Calculated properties

[rev-vdW-DF2] CsRbO (R-3m): calculated offset of the lowest direct gap above the band gap E_g in a free-standing single layer = 0.35 eV, monolayer ionization potential = 2.00 eV, vacuum level offset ΔE_vac between the two sides of an isolated layer = 0.34 eV, calculated bandgap difference ΔE_g (isolated layer minus bulk crystal) = -0.53 eV, net magnetic moment per unit area of a freestanding monolayer = 0 μB per nm²
[r2SCAN+rVV10] Be(NH2)Br (C2221): calculated offset of the lowest direct gap above the band gap E_g in a free-standing single layer = 0.00 eV, monolayer ionization potential = 6.97 eV, vacuum level offset ΔE_vac between the two sides of an isolated layer = 0.00 eV, calculated bandgap difference ΔE_g (isolated layer minus bulk crystal) = 0.30 eV, net magnetic moment per unit area of a freestanding monolayer = 0 μB per nm²